Calculated properties

RuNiCu in P4mm, on the lattice of CoNiCu
functional: PBEsol
lowest optical phonon at the zone centre (negative if imaginary): 103.5 cm⁻¹

Au$_{2}$HPS$_{4}$ in P1, +3% biaxial strain in the (001) plane
functional: r²SCAN+D3(BJ)
lowest optical phonon at the zone centre (negative if imaginary): 47.58 cm⁻¹
mean electronic relative permittivity: 5.435
long-wavelength refractive index (mean over directions): 2.331

rutile SnO$_{2}$ in P4$_{2}$/mnm, +3% biaxial strain in the (100) plane
functional: LDA
lowest optical phonon at the zone centre (negative if imaginary): 126.4 cm⁻¹

Ba$_{4}$AsP$_{11}$ in P1
functional: r²SCAN
lowest optical phonon at the zone centre (negative if imaginary): 55.26 cm⁻¹

Cs2Zn2SnTe4 in C2/m
functional: PBEsol
lowest optical phonon at the zone centre (negative if imaginary): 39.26 cm⁻¹

ZnPSe$_{2}$S in P$\bar{1}$
functional: rVV10
lowest optical phonon at the zone centre (negative if imaginary): 30.68 cm⁻¹

Ga$_{2}$S$_{2}$Se in Cc, -3% biaxial strain in the (001) plane, other dimensions held
functional: Hartree-Fock
lowest optical phonon at the zone centre (negative if imaginary): 73.37 cm⁻¹

VRu$_{2}$Zn in P4/mmm
functional: MACE-MPA-0 (machine-learned potential)
lowest optical phonon at the zone centre (negative if imaginary): 138.7 cm⁻¹

Cs2Sn2Cl5I in Amm2, +2% biaxial strain in the (001) plane
functional: PBEsol
lowest optical phonon at the zone centre (negative if imaginary): -71.03 cm⁻¹

Cu$_{2}$GeTe$_{3}$ in Imm2, +2% biaxial strain in the (010) plane, other dimensions held
functional: r²SCAN
lowest optical phonon at the zone centre (negative if imaginary): 51.09 cm⁻¹

TiAg$_{5}$ in P4/mmm
functional: r²SCAN
remark: doubtful: a missing or small moment may come from starting with too little spin, or none
lowest optical phonon at the zone centre (negative if imaginary): 56.68 cm⁻¹

TaRh in Pmma
functional: r²SCAN
lowest optical phonon at the zone centre (negative if imaginary): 12.91 cm⁻¹